Simulation summary

- Y2Si2O7 with an amorphous structure, reaction Y-O + H2O → Y-OH + H-O of one molecule with one Y-O bond, at one 2.39 Å bond picked for a low transition state, with the attacked Y bonded to 8 O, and the leaving O to 1 Si and 2 Y at angles of 92° and 112° to the bond, before the molecule comes: r²SCAN+rVV10 (remark: a learned potential made the glass) Bader charge of the attacked Y 2.27 e, Bader charge of the leaving O -1.57 e